rhombohedral BiScB2O6 (space group R-3) by r2SCAN -> mean Bader basin volume V_Bader of Bi 17.4 Å³, mean Bader basin volume V_Bader of Sc 8.4 Å³, mean Bader basin volume V_Bader of B 1.6 Å³, mean Bader basin volume V_Bader of O 14.2 Å³